Si (space group Fd-3m, No. 227), undissociated screw dislocation with interstitial Zr at its core,, Burgers vector 1/2⟨110⟩, line along ⟨110⟩, core structure: glide set, reconstructed with a double period, one defect per 15.4 Å of line
functional: r²SCAN
nearest-neighbor distance of Zr in bulk, q = +1: 2.52 Å
Löwdin partial charge of Zr in the bulk for the +1 charge state: 0.15 e
Hirshfeld magnetic moment of Zr in the bulk in charge state +1: 0.88 Bohr magnetons